formula; case; functional; remark; ΔG° at 25 °C [kJ/mol]
aqueous conversion of [RuO2(C2O4)(H2O)] (trigonal bipyramidal, triplet, ligand bound by 2 carboxyl O) to [RuO(C2O4)(OH)2(H2O)] (octahedral, singlet, ligand bound by 2 carboxyl O); "balanced by liquid water; ligand, in any protonation state: oxalate"; LC-ωPBE-D3(BJ)/SMD//B3LYP-D4 with no outer waters; not checked against measurements; 21.6
aqueous conversion of [WO3(C2H3NO2)]²⁻ (distorted trigonal bipyramidal, singlet, ligand bound by 1 O on N and 1 carbonyl O) to [WO3(C2H3NO2)(H2O)]²⁻ (octahedral, singlet, ligand bound by 1 O on N and 1 carbonyl O); "balanced by liquid water; ligand, in any protonation state: acetohydroxamate"; LC-ωPBE-D3(BJ)/SMD//B3LYP-D4 with no outer waters; not checked against measurements; 17.9
aqueous conversion of [Y(C6H4O2)(OH)(H2O)5] (dodecahedral, singlet, ligand bound by 2 phenolic O) to [Y(C6H4O2)(OH)(H2O)3] (octahedral, singlet, ligand bound by 2 phenolic O); "balanced by liquid water; ligand, in any protonation state: catecholate"; r²SCAN-D4/SMD//B3LYP-D4 with no outer waters; not checked against measurements; 10.1
aqueous conversion of [Sn(C2H8N2)(C2H9N2)(OH)]²⁺ (distorted seesaw, singlet, ligand bound by 3 amine N, protonated at amine N) to [Sn(C2H8N2)2]²⁺ (seesaw, singlet, ligand bound by 4 amine N); "balanced by liquid water; ligand, in any protonation state: ethylenediamine"; ωB97M-V/SMD//B3LYP-D4 with no outer waters; not checked against measurements; -18.9
aqueous conversion of [Y(C2H4O7P2)(H2O)4]⁻ (capped trigonal prismatic, singlet, ligand bound by 3 phosphoryl O, protonated at alcohol O) to [Y(C2H5O7P2)(OH)(H2O)4]⁻ (dodecahedral, singlet, ligand bound by 3 phosphoryl O, protonated at alcohol O and phosphoryl O); "balanced by liquid water; ligand, in any protonation state: 1-hydroxyethane-1,1-diphosphonate"; r²SCAN-D4/SMD//B3LYP-D4 with no outer waters; not checked against measurements; 19.8
aqueous conversion of [Bi(C4H5O6)(H2O)7]²⁺ (square antiprismatic, singlet, ligand bound by 1 carboxyl O, protonated at alcohol O ×2 and carboxyl O) to [Bi(C4H5O6)(H2O)5]²⁺ (pentagonal bipyramidal, singlet, ligand bound by 1 alcohol OH and 1 carboxyl O, protonated at alcohol O, carboxyl O and coordinated alcohol O); "balanced by liquid water; ligand, in any protonation state: L-tartrate"; PBE0-D3(BJ)/SMD//B3LYP-D4 with no outer waters; not checked against measurements; 7.8
the aqueous conversion of [Bi(NH3)3(H2O)5]³⁺ (distorted dodecahedral, singlet) to [Bi(NH3)3(H2O)2]³⁺ (square pyramidal, singlet); balanced by liquid water; PBE0-D3(BJ)/SMD//B3LYP-D4 with no outer waters; not checked against measurements; -5.7
the aqueous conversion of [Cr(C2H5O7P2)(H2O)4] (octahedral, quartet, ligand bound by 2 phosphoryl O, protonated at alcohol O and phosphoryl O) to [Cr(C2H6O7P2)(OH)(H2O)3] (octahedral, quartet, ligand bound by 2 phosphoryl O, protonated at alcohol O and phosphoryl O ×2); "balanced by liquid water; ligand, in any protonation state: 1-hydroxyethane-1,1-diphosphonate"; ωB97M-V/SMD//B3LYP-D4 with no outer waters; not checked against measurements; 0.4
aqueous conversion of [Cu(C8H4O4)(H2O)2]⁻ (T-shaped, singlet, ligand bound by 1 carboxyl O) to [Cu(C8H4O4)(H2O)]⁻ (linear, singlet, ligand bound by 1 carboxyl O); "balanced by liquid water; ligand, in any protonation state: phthalate"; LC-ωPBE-D3(BJ)/SMD//B3LYP-D4 with no outer waters; not checked against measurements; -7.7
aqueous conversion of [Pb(C2H4NO2)2] (distorted seesaw, singlet, ligand bound by 2 amine N and 2 carboxyl O) to [Pb(C2H4NO2)2(H2O)] (square pyramidal, singlet, ligand bound by 2 amine N and 2 carboxyl O); "balanced by liquid water; ligand, in any protonation state: glycinate"; r²SCAN-D4/SMD//B3LYP-D4 with no outer waters; not checked against measurements; 14.0
aqueous conversion of [Ti(C6H6O7)(OH)(H2O)2] (distorted octahedral, doublet, ligand bound by 1 alcohol OH and 2 carboxyl O, protonated at carboxyl O and coordinated alcohol O) to [Ti(C6H5O7)(H2O)3] (octahedral, doublet, ligand bound by 1 alcohol O and 2 carboxyl O, protonated at carboxyl O); "balanced by liquid water; ligand, in any protonation state: citrate"; r²SCAN-D4/SMD//B3LYP-D4 with no outer waters; not checked against measurements; -2.0
aqueous conversion of [In(C3H2O4)3]³⁻ (octahedral, singlet, ligand bound by 6 carboxyl O) to [In(C3H2O4)3(H2O)]³⁻ (octahedral, singlet, ligand bound by 5 carboxyl O); "balanced by liquid water; ligand, in any protonation state: malonate"; r²SCAN-D4/SMD//B3LYP-D4 with no outer waters; not checked against measurements; 25.1
aqueous conversion of [VOF(OH)(H2O)3] (distorted octahedral, doublet) to [VOF(OH)(H2O)2] (trigonal bipyramidal, doublet); balancing H2O in the liquid state; r²SCAN-D4/SMD//B3LYP-D4 with no outer waters; not checked against measurements; -16.9
aqueous conversion of [Fe(NH2OH)2(H2O)4]²⁺ (octahedral, quintet, ligand bound by 1 O on N and 1 amine N, protonated at O on N and amine N) to [Fe(NH2OH)2(H2O)3]²⁺ (trigonal bipyramidal, quintet, ligand bound by 2 O on N, protonated at amine N ×2); "balanced by liquid water; ligand, in any protonation state: hydroxylamine"; ωB97M-V/SMD//B3LYP-D4 with no outer waters; not checked against measurements; 22.2
the aqueous conversion of [Au(C2H3O2)2(H2O)2]⁺ (square planar, singlet, ligand bound by 2 carboxyl O) to [Au(C2H3O2)(C2H4O2)(OH)(H2O)]⁺ (square planar, singlet, ligand bound by 2 carboxyl O, protonated at carboxyl O); "balanced by liquid water; ligand, in any protonation state: acetate"; ωB97M-V/SMD//B3LYP-D4 with no outer waters; not checked against measurements; 14.2
the aqueous conversion of [Cu(C2H3O2)3(H2O)2]⁻ (square pyramidal, doublet, ligand bound by 3 carboxyl O) to [Cu(C2H3O2)3]⁻ (square planar, doublet, ligand bound by 4 carboxyl O); "balanced by liquid water; ligand, in any protonation state: acetate"; LC-ωPBE-D3(BJ)/SMD//B3LYP-D4 with no outer waters; not checked against measurements; -11.0
the aqueous conversion of [Ba(HO2)(H2O)8]⁺ (capped square antiprismatic, singlet, ligand bound by 1 OH, protonated at coordinated O) to [Ba(HO2)(H2O)8]⁺ (capped square antiprismatic, singlet, ligand bound by 1 O, protonated at O); ligand, in any protonation state: peroxide; PBE0-D3(BJ)/SMD//B3LYP-D4 with no outer waters; not checked against measurements; 5.4
the aqueous conversion of [VCl5(H2O)]⁻ (octahedral, doublet) to [VCl5]⁻ (trigonal bipyramidal, doublet); balanced by liquid water; r²SCAN-D4/SMD//B3LYP-D4 with no outer waters; not checked against measurements; 6.1
the aqueous conversion of [Fe(C2H7NO)(OH)(H2O)2]⁺ (distorted trigonal bipyramidal, quintet, ligand bound by 1 alcohol OH and 1 amine N, protonated at coordinated alcohol O) to [Fe(C2H7NO)(OH)(H2O)4]⁺ (octahedral, quintet, ligand bound by 1 amine N, protonated at alcohol O); "balanced by liquid water; ligand, in any protonation state: ethanolamine"; LC-ωPBE-D3(BJ)/SMD//B3LYP-D4 with no outer waters; not checked against measurements; 15.9
the aqueous conversion of [Cu(C3H5O3)(H2O)2] (distorted T-shaped, singlet, ligand bound by 1 carboxyl O, protonated at alcohol O) to [Cu(C3H5O3)(H2O)] (linear, singlet, ligand bound by 1 carboxyl O, protonated at alcohol O); "balanced by liquid water; ligand, in any protonation state: L-lactate"; PBE0-D3(BJ)/SMD//B3LYP-D4 with no outer waters; not checked against measurements; -4.8
aqueous conversion of [Ce(HO2)(O2)(H2O)5]⁺ (roughly capped square antiprismatic, singlet, ligand bound by 3 O and 1 OH, protonated at coordinated O) to [Ce(HO2)(O2)(H2O)4]⁺ (dodecahedral, singlet, ligand bound by 3 O and 1 OH, protonated at coordinated O); "balanced by liquid water; ligand, in any protonation state: peroxide"; ωB97M-V/SMD//B3LYP-D4 with no outer waters; not checked against measurements; -2.0
aqueous conversion of [Sc(C3H2O4)2(H2O)2]⁻ (octahedral, singlet, ligand bound by 4 carboxyl O) to [Sc(C3H2O4)2(H2O)3]⁻ (pentagonal bipyramidal, singlet, ligand bound by 4 carboxyl O); "balanced by liquid water; ligand, in any protonation state: malonate"; r²SCAN-D4/SMD//B3LYP-D4 with no outer waters; not checked against measurements; 23.0
aqueous conversion of [Ru(C6H5O7)(H2O)3]⁻ (octahedral, singlet, ligand bound by 1 alcohol OH and 2 carboxyl O, protonated at coordinated alcohol O) to [Ru(C6H5O7)(H2O)4]⁻ (octahedral, singlet, ligand bound by 1 alcohol OH and 1 carboxyl O, protonated at coordinated alcohol O); "balanced by liquid water; ligand, in any protonation state: citrate"; r²SCAN-D4/SMD//B3LYP-D4 with no outer waters; not checked against measurements; 37.2
aqueous conversion of [MoO2(C6H4O2)2]²⁻ (distorted octahedral, singlet, ligand bound by 4 phenolic O) to [MoO2(C6H4O2)(C6H5O2)(OH)]²⁻ (octahedral, singlet, ligand bound by 3 phenolic O, protonated at phenolic O); "balanced by liquid water; ligand, in any protonation state: catecholate"; r²SCAN-D4/SMD//B3LYP-D4 with no outer waters; not checked against measurements; 33.0